PBEsol run on fluorite TiO2 [Fm-3m] finished: electron effective mass m* = 0.68 mₑ [observed: TiO2 (anatase, I41/amd): electron mass 1 m_e (single crystal)]
LDA run on K4Cl3Br [Pmmm], +2.4% biaxial strain in the (010) plane finished: electron effective mass m* = 0.36 mₑ
rSCAN run on WMo3S8 [Pmm2], +3% biaxial strain in the (010) plane finished: electron effective mass m* = 0.58 mₑ
revPBE+D3(BJ) run on AlGaN2 [P3m1], +2.4% biaxial strain in (0001), no Poisson relaxation finished: electron effective mass m* = 0.23 mₑ
r2SCAN+D3(BJ) run on Sn3S5Se [P3m1] finished: electron effective mass m* = 0.42 mₑ
LDA run on InLaTe3 [P3m1] finished: electron effective mass m* = 0.44 mₑ
r2SCAN+D3(BJ) run on ScGa3O6 [R-3], R-3 ordering, 50% unlike pairs finished: electron effective mass m* = 0.32 mₑ
r2SCAN+rVV10 run on ZrPbBa2O6 [P4/mmm] finished: electron effective mass m* = 0.30 mₑ